Simulation summary

Ca1 Cs1 P1 (P4/nmm, tetragonal), neutral P_i defect, calculated in a cell of 48 atoms | r2SCAN meta-GGA | largest displacement of a host atom 0.757 Å
Cr1 Cs1 F6 Rb2 (Fm-3m, cubic) | r2SCAN+rVV10 | total magnetic moment per atom 0.3 Bohr magnetons per atom
Mo7 N8 Ti1 (P-6m2, hexagonal), C_N defect (site 4 of 4), doped with 12.5% carbon | r2SCAN meta-GGA | lattice constant a 2.856 Å | cell length c 22.71 Å | average distance from the impurity site to the 6 nearest atoms 2.162 Å | relative change in mean atomic volume 0.899 %
Ba3NiO4 (R-3c) | vdW-DF2 | calculated energy of the lowest unoccupied state relative to the highest occupied state 0.673 eV
Y2Rh3GaGe4 (P-4m2), neutral Ga-on-Rh antisite (5-fold site), 30-atom cell | GGA-PBEsol | density of states within about 0.4 eV of the Fermi energy 0.404 states/eV per atom
Cr1 O4 W1 (Cmmm, orthorhombic) | r2SCAN meta-GGA (remark: not the ground state) | density of states within about 0.4 eV of the Fermi energy 0.199 states/eV per atom | spin polarisation near the Fermi level 21.09 % | largest on-site spin moment 2.573 μ_B
Ba1 Ga1 O5 Ta1(110) slab (C2/c, monoclinic), 10.7 Å slab | HSE06 hybrid DFT | electron affinity χ 1.1 eV
SnSi3Ge4 (Pm), neutral Si vacancy (site 1 of 6), 32-atom cell, from the pure elements | HSE06 hybrid DFT (remark: doubtful: it includes the strain energy of another functional's geometry) | formation energy E_f 2.7 eV
BeS (P-3m1) | HSE06+BSE | refractive index n at 589 nm with electron-hole interaction 2.334
Ba1 Mg1 O2(001) slab (Pnma, orthorhombic), 6.0 Å slab | vdW-DF | calculated electronic band gap 2.8 eV
ordered InP0.8As0.2(11-20) slab (R-3m, rhombohedral), 3.9 Å slab | DFT-LDA | density of states within about 0.2 eV of the Fermi energy 0.292 states/eV per atom
CsCl-type RuSi (Pm-3m), Pb substituting for Ru, 12.5% Pb | r2SCAN meta-GGA | density of states within about 0.4 eV of the Fermi energy 0.577 states/eV per atom
N6 O1 P4 (Pnnm, orthorhombic), As_N defect (3-fold site), 1 out of 24 | PBE0 | calculated largest spacing between adjacent energy levels near the Fermi level 5.832 eV | calculated energy of the lowest unoccupied state relative to the highest occupied state 5.832 eV
Ir2Rh9Pt (P4/mmm), neutral H interstitial, 48-atom cell | HSE03 (remark: doubtful: the result may have an error that comes from the set-up or the analysis) | density of states within about 0.4 eV of the Fermi energy 1.001 states/eV per atom
C1 V3(010) slab (Pnma, orthorhombic), 13.1 Å slab | r2SCAN meta-GGA | mean distance to the closest neighbouring atom 2.072 Å | film thickness t from the outermost nuclear positions 12.03 Å | shortest interatomic distance 1.975 Å
Ir1 Pd2 Sn4, (10-11)-cut slab, slab thickness of about 11 Å, surface indexed in the ordered cell | v2-sregTM | work function φ 4.4 eV
P2 Rh5 Sc2 (P4/mmm, tetragonal), neutral Rh_i defect, calculated in a cell of 36 atoms | HSE06 hybrid DFT | density of states within about 0.4 eV of the Fermi energy 0.303 states/eV per atom
orthorhombic V2O5 (Pmmn, orthorhombic), Fe_V defect, 1 out of 8 | r2SCAN meta-GGA | net spin magnetization integrated over the cell 3 μ_B | largest on-site spin moment 1.939 μ_B
Ca2 Y1 Zn3 (P4/mmm, tetragonal) | SCAN+rVV10 | density of states within about 0.2 eV of the Fermi energy 0.615 states/eV per atom
Ca1 P1 Pd2 Si1(100) slab (I4mm, tetragonal), 8.2 Å slab | r2SCAN-L | density of states within about 0.2 eV of the Fermi energy 0.523 states/eV per atom
B6 Ta1 Ti2 (P-31m, trigonal), neutral V_Ti defect, calculated in a cell of 54 atoms | r2SCAN meta-GGA | average outward displacement of the defect's nearest neighbors -0.031 Å | largest displacement of a host atom 0.036 Å
Cd1 K1 Na1 S4 Sn1 (I-4, tetragonal), Ga_Cd defect, 1 out of 4 | r2SCAN+D3(BJ)-ATM | energy of substitution 1.3 eV
Nb5CoRu5Pt (Imm2) | r2SCAN meta-GGA | average distance d_avg from Co to the 13 nearest atoms 2.800 Å
Au4 Bi3 Na2 Rb6 Sb1 (Cm, monoclinic) | GGA-PBEsol | calculated electronic band gap 0.7 eV
La3 Ru2 Sn7 (P2/m, monoclinic), Pb_Sn defect (site 3 of 4), 1 out of 14 | rMS-RPBEl (remark: doubtful: it includes the strain energy of another functional's geometry) | energy of substitution 0.6 eV
Heusler TiFe2Al, neutral Al_Fe defect, 32-atom simulation cell, with respect to the elemental phases | r2SCAN meta-GGA (remark: doubtful: it includes the strain energy of another functional's geometry) | formation energy E_f -0.1 eV
trigonal K2SiH6(11-20) slab, 5.3 Å slab | HISS | electron affinity χ 1.7 eV
Rh2 Sn2 Sr1(101) slab (I4/mmm, tetragonal), 8.2 Å slab | r2SCAN meta-GGA | γ_surf 1.2 J/m2
Cd1 Pb2 Sn1 Te4(110) slab (P4mm, tetragonal), 15.8 Å slab | DFT-LDA | density of states within about 0.2 eV of the Fermi energy 0.103 states/eV per atom
As3 Ga2 In4 P3 (P-4m2, tetragonal), neutral In_Ga defect, calculated in a cell of 24 atoms | r2SCAN meta-GGA | average outward displacement of the defect's nearest neighbors 0.130 Å | largest displacement of a host atom 0.138 Å
Ca2Cu2Ga (C2/c), (010) surface, 11.1 Å film | HSEsol | density of states within about 0.2 eV of the Fermi energy 0.474 states/eV per atom
Al2 Fe1 Mn1(110) slab (Fm-3m, cubic), 6.1 Å slab | GGA-PBEsol | work function φ 4.8 eV